Simulation summary

[PBEsol on HSE06 geometries] hexagonal BN, pair made of C on the N site and C on the N site, at the measured lattice, charge +1, spin 1/2, about C2v symmetry, nucleus: B with 3 N at 1.43 to 1.46 Å, 2.92 Å from the atom with the most spin, mean of 2 alike: a_iso(¹¹B) = -2.93 MHz, dipolar hyperfine coupling T of ¹¹B (A∥ = a_iso + 2T) = -0.53 MHz, ¹¹B quadrupolar coupling constant C_Q = 3.51 MHz, net spin within the atom's Voronoi cell = 0.007 electrons
[r2SCAN+rVV10] α-cristobalite SiO2(101) with 4.9 Q3 silanols (single Si-OH) per nm², reaction O-Co(iPr-amd)* + H2 → O-CoH* + HiPr-amd (co-reactant's ligand exchange; following O-H* + Co(iPr-amd)2 → O-Co(iPr-amd)* + HiPr-amd; the grafted Co is bonded to one O and one OH of the surface; iPr-amd = N,N'-diisopropylacetamidinato), 1.63 nm² surface cell (remark: this method missed its lab check on barriers; the reference surface isn't in its lowest form; the reference surface relaxed to a lower form): ΔE‡ (from the adsorbed state) = 0.46 eV, TS energy vs. separated reactants = 0.41 eV, reverse barrier from the adsorbed products = 0.59 eV, overall reaction barrier, maximum energy rise from any state to a subsequent state, including product desorption = 1.86 eV
[HSE06 on r2SCAN geometries] amorphous multicomponent oxide with In, Ga and Zn cations in a mole ratio of 1:4:1, O atom (bonded to 1 In, 1 Ga and 1 Zn; 3.33 Å from the defect) at an O vacancy holding one H (charge -1; as H on metal; the missing O was bonded to 1 In, 1 Ga and 1 Zn; nearest metals Zn at 2.2 Å, Ga at 2.2 Å, In at 2.5 Å, Ga at 2.8 Å and Zn at 3.1 Å) (remark: such values missed their lab check; a learned potential made the glass; it may ionize in a larger cell; metals trap two of the electrons, and in HSE06 such forms are almost never as stable as charge +1): ¹⁷O quadrupolar coupling constant C_Q = 4.27 MHz
[r2SCAN meta-GGA] amorphous multicomponent oxide with In, Ga and Zn cations in a mole ratio of 3:1:2, O atom (neighbours Ga at 1.85 Å (which has 4 O), In at 2.13 Å (3 O), In at 2.14 Å (5 O); 3.47 Å from the defect) at an O vacancy holding one H (charge 0; as H on metal; the missing O was bonded to 2 In and 1 Ga; nearest metals Ga at 1.8 Å, In at 2.4 Å, In at 2.5 Å, Ga at 3.1 Å and Zn at 3.2 Å) (remark: a learned potential made the glass; it may ionize in a larger cell; this form is never the stable one in HSE06): integrated s spin density within the atom's PAW sphere = 0.011 electrons, p contribution to the atom's net spin in its projector augmented-wave (PAW) sphere = 0.046 electrons
[LAK on r2SCAN geometries] Zn2SnO4 (P4122) with W at 3.1×10²¹ cm⁻³ on 25% of Sn sites, neutral dopants on a regular lattice, r2SCAN cell of the dopant-free crystal, SOC off (remark: not checked against measurements; dopant states pin the Fermi level, so the carrier count is an estimate): calculated band center of the majority-spin W d states within the gap relative to E_VBM = 2.50 eV, calculated lower band edge of the majority-channel W d gap level with respect to the VBM = 2.31 eV, calculated top of the majority-spin W d level in the gap above the valence band edge = 2.65 eV, filling of the majority-spin W d level in the gap = 99 %, PDOS weight on W of the majority-spin W-d in-gap state = 73 %
[r2SCAN meta-GGA] amorphous multicomponent oxide with In, Ga and Zn cations in a mole ratio of 4:2:3, O atom (bonded to 2 In, 1 Ga and 1 Zn; 3.65 Å from the defect) at an O vacancy holding one H (charge -1; as H on metal; the missing O was bonded to 1 In, 1 Ga and 2 Zn; nearest metals Zn at 1.6 Å, Ga at 1.7 Å, Zn at 2.0 Å, In at 2.6 Å and Zn at 3.2 Å) (remark: not checked against measurements; a learned potential made the glass; it may ionize in a larger cell; metals trap two of the electrons, and in HSE06 such forms are almost never as stable as charge +1; without the cell's charged background, about 0.2 eV higher per unit of positive charge; with the core hole its sign may differ): ΔE_B(O 1s, initial state) with respect to the pristine-film O average = 0.44 eV, initial-state contribution to the O 1s binding energy shift, referenced to the same atom with no defect present = -0.13 eV
[HSE06 hybrid DFT] C (#227), substitutional Na impurity, charge -1, spin 1, about C2v symmetry, nucleus: Na with 12 C at 1.87 to 2.57 Å, part of the defect, 1.87 Å from the atom with the most spin (remark: the isotropic part lacks core polarization): ²³Na A-tensor eigenvalue with the smallest absolute value = 6.90 MHz, intermediate-magnitude principal value of the ²³Na hyperfine tensor = -8.19 MHz, largest-magnitude principal value of the ²³Na hyperfine tensor = -54.1 MHz
[r2SCAN ΔSCF on r2SCAN+rVV10 geometries] bare Al(111), surface Al atom (bonded to 8 Al, and to W of the adsorbate; 0.1 Å below the adsorbate-free surface's top heavy atom; one of 3 alike) beside the adsorbed product of the step W(CO)5* → W(CO)4* + CO* (earlier: W(CO)6 dissociates at its bond to CO), coverage 0.91 per nm² (remark: its lab check passed, but had no case like this; the product may have lower forms): Al 2p3/2 binding energy (referenced to the Fermi level, calibrated to one measured line) = 72.59 eV, Al 2p3/2 relative binding energy (substrate line set to zero) = -0.06 eV, Al 2p3/2 BE shift from the substrate line (initial-state part only) = -0.08 eV, final-state (screening) contribution to the Al 2p3/2 binding energy shift from the substrate line = 0.02 eV
[r2SCAN meta-GGA] an extra Rh atom in amorphous GeSe, charge 0, mean over cells' lowest sites (remark: a learned potential made the glass): Rh Bader charge = -0.17 e, net magnetic moment (spin) = 1 μ_B
[detailed balance with unit sticking on optB88-vdW//rev-vdW-DF2] adsorbed Al(N(CH3)2)F2 on the mixed Al–Ru-terminated (110) facet of RuAl (remark: the same calculation in rev-vdW-DF2 missed its lab check on binding energies): log10 of the thermal desorption rate constant k_des in s⁻¹ at 200 °C = -6.1, log10 of the thermal desorption rate constant k_des in s⁻¹ at 300 °C = -1.9, log10 of the thermal desorption rate constant k_des in s⁻¹ at 400 °C = 1.0
[r2SCAN ΔSCF on r2SCAN+rVV10 geometries] clean hexagonal La2O3(0001), Cl atom (bonded to 3 La of the surface) of reacted SiCl4 (split into Cl3Si (on La and O) and Cl (on La)), surface coverage 0.83 nm⁻² (remark: not checked against measurements; other products may be lower; a little less sure, as it converged slowly): Cl 2p3/2 binding energy shift relative to Cl bonded to Si in gas-phase SiCl4 = -4.41 eV, electronic relaxation part of the chlorine 2p3/2 XPS shift, referenced to Cl attached to Si in SiCl4 vapour = -1.57 eV
[G0W0@ωB97X-D3(BJ)//ωB97X-D3(BJ)] gaseous c-C5HF7, name: 1,3,3,4,4,5,5-heptafluorocyclopentene: binding energy of occupied level 13 counted down from the HOMO, degenerate levels counted once = 19.1 eV, binding energy of occupied level 14 counted down from the HOMO, degenerate levels counted once = 19.3 eV, binding energy of occupied level 15 counted down from the HOMO, degenerate levels counted once = 19.7 eV, binding energy of occupied level 16 counted down from the HOMO, degenerate levels counted once = 19.9 eV